Crystal & System & Method & Remark & Thermochemical threshold energy at 0 K [eV] \\
\hline
gas-phase dissociative electron attachment e⁻ + Ir(MeCp)(chd) → Ir(chd) + MeCp⁻ & chd: 1,3-cyclohexadiene & PBE0-D3(BJ)//ωB97X-D3(BJ) & not checked against measurements & 3.89 \\
gas-phase dissociative electron attachment e⁻ + LaMeCl2 → LaMeCl⁻ + Cl & - & CCSD(T)//ωB97X-D3(BJ) & not checked against measurements & 4.04 \\
F⁻ formation from gaseous PtF$_{5}$ by electron-induced ion-pair dissociation, leaving PtF$_{4}$⁺ & - & B2GP-PLYP-D3(BJ)//ωB97X-D3(BJ) & not checked against measurements & 10.37 \\
gas-phase dissociative electron attachment e⁻ + MeCHO → CH3CO⁻ + H & parent molecule: acetaldehyde & ωB97M-V//ωB97X-D3(BJ) & not checked against measurements & 3.37 \\